Simulation summary

compound & symmetry & theory & interband part of Im ε(ω) at a photon energy of 0.5 eV & interband part of Im ε(ω) at a photon energy of 0.75 eV & interband part of Im ε(ω) at a photon energy of 1 eV & interband part of Im ε(ω) at a photon energy of 1.25 eV & interband part of Im ε(ω) at a photon energy of 1.5 eV & interband part of Im ε(ω) at a photon energy of 2 eV \\
\hline
TiPtAu & P4/nmm & r2SCAN & 11 & 6.7 & 10 & 13 & 17 & 23 \\